{"compound": "BaSr3Nb2Mo2O12", "space_group": "P222", "method": "r²SCAN", "volume [Å³ per atom]": 13}